Calculated properties

RhScLiSb (F-43m, no. 216), Rh_{Li} (q = 0) defect, 64-atom host supercell, chemical potentials taken from the elemental phases / PBEsol / formation energy 1.08 eV
GaLaSe2 (C2, no. 5), Se_{Ga} (q = 0) defect, supercell size: 32 atoms / HSE06 / calculated widest gap near the Fermi level 0.232 eV / calculated gap between filled and empty levels 0.000 eV
Al2Ti (I4_1/amd, no. 141), Co_{Ti} defect, on 1 of 8 sublattice sites / PBEsol / density of states within about 0.4 eV of the Fermi level 0.519 states/eV per atom / spin polarisation near the Fermi level -1.81 % / net spin moment of the cell 0.446 μB / largest spin moment on one atom 0.282 μB
Pd2Ca2Sr (P4/mbm, no. 127), (100) facet, 11.8 Å slab / r²SCAN+SOC / surface energy 0.68 J/m2
ordered HfSe0.5Te1.5 (Pm, no. 6) / HISS (remark: doubtful) / calculated smallest direct gap 0.505 eV
OsSr2O6 (P-3, no. 147), V_{Sr} (q = 0) defect, supercell size: 27 atoms / B1WC / calculated widest gap near the Fermi level 2.069 eV / calculated gap between filled and empty levels 2.069 eV
In2Ag2TeSe3 (C2, no. 5) / PET-MAD-S 1.6+D3(BJ) (machine-learned potential) / transverse speed of sound in a polycrystal 1.382 km/s / elastic Debye temperature 151.7 K
In6Ag7 (R-3m, no. 166) / BEEF-vdW (remark: doubtful: it includes the strain energy of another functional's geometry) / formation energy 0.03 eV/atom
Mo2Ir3Pt3 (Pm) / MACE-MPA-0 (machine-learned potential) / formation energy -0.24 eV/atom
chalcopyrite copper indium disulfide, Sr_{In} defect, on 1 of 8 sublattice sites / SevenNet-l3i5 (machine-learned potential) / substitution energy -1.92 eV
Ca2AgCu2 (C2/c), (100) surface, 14.2 Å film / HISS / calculated band gap 0.00 eV
CoNb5 (Cmmm, no. 65), (100) facet, 9.1 Å slab / r²SCAN / surface energy 2.26 J/m2
Co4NbZr2Ge4 (Imm2, no. 44) / r²SCAN / density of states within about 0.4 eV of the Fermi level 0.640 states/eV per atom / energy of mixing from Nb3Co4Ge4 and Zr3Co4Ge4 in the Immm structure -11.22 meV/atom
RuRh8, (100) film, about 8 Å thick ({110} on the underlying cubic axes), with Co for the outermost Rh / PBEsol / spin polarisation near the Fermi level -16.82 % / largest spin moment on one atom 1.945 μB
IrFeLaSi2 (I-4m2, no. 119) / PBEsol (remark: without LO-TO splitting) / highest zone-center phonon frequency 419 cm-1
Mg4SiGe3P2As6 (P1, no. 1) / PET-OMAD-S (machine-learned potential) / bulk modulus 59 GPa
Nb3S4 (P6_3/m, no. 176), C_{S} defect (4-fold site), 12.5% C-doped / HSE06 / density of states within about 0.4 eV of the Fermi level 0.245 states/eV per atom
Nb4Ta2C3N3 (P-3m1, no. 164), V_{Nb} (q = 0) defect (site 1 of 2), supercell size: 48 atoms / PBEsol / density of states within about 0.4 eV of the Fermi level 0.315 states/eV per atom
ordered NbSe1.5Te0.5 (P-6m2, no. 187), V_{Te} (q = 0) defect, 36-atom host supercell, chemical potentials taken from the elemental phases / r²SCAN+SOC (remark: doubtful: it includes the strain energy of another functional's geometry) / formation energy 0.70 eV
platinum dinitride (PtN2) (Pa-3, no. 205), Mo_{Pt} defect, on 1 of 16 sublattice sites / LDA (remark: doubtful: the moment doesn't fit the electron count, so bands are partly filled on this k-mesh) / calculated gap between filled and empty levels 0.000 eV
AlNb4B (P4/mcc, no. 124), (101) facet, 7.7 Å slab / r²SCAN+rVV10 / density of states within about 0.2 eV of the Fermi level 0.706 states/eV per atom
Cu5Ru (Pm, no. 6) / r²SCAN / lattice constant a 2.475 Å / lattice constant b 4.266 Å / lattice constant c 6.890 Å / density 9.714 g/cm³ / mean distance to the nearest neighbour 2.475 Å / mean distance from Ru to its 12 nearest neighbours 2.583 Å
InRh3 (I4/mmm, no. 139), Ge_{In} defect, on 1 of 8 sublattice sites / r²SCAN / substitution energy -0.05 eV
AgLa2P2O (C2/m, no. 12) / HISS+SOC / calculated smallest direct gap 0.853 eV / hole mass (harmonic mean over directions) 0.592 m_e
K2RbFrBr2Cl2 (P2/m, no. 10) / HSE06 / calculated band gap 5.58 eV
NiCaPN (P4/nmm, no. 129), (100) facet, 10.9 Å slab / r²SCAN+rVV10 / calculated band gap 0.00 eV
Ag3Y3Si2Ge (P-62m, no. 189) / PET-OMat-S (machine-learned potential) / elastic constant C44 61.91 GPa / Poisson's ratio (Hill average) 0.264 / longitudinal speed of sound in a polycrystal 4.758 km/s / transverse speed of sound in a polycrystal 2.695 km/s / elastic Debye temperature 326.2 K
Li3AlCu12 (Im-3m) / PBEsol / formation energy -0.06 eV/atom
WNbHf2C4 (C2/m, no. 12) / HSE06 (remark: doubtful: it includes the strain energy of another functional's geometry) / formation energy -0.69 eV/atom
Pt3PdCoFe5 (Pmm2, no. 25) / EAM (force field) / bulk modulus 184 GPa
CrThS3 (Pnma, no. 62) / HSE06 (remark: not the ground state; doubtful: it includes the strain energy of another functional's geometry) / formation energy -1.64 eV/atom
Pd5AgPt2Mg4 (C2/m, no. 12) / PBEsol / calculated band gap 0.00 eV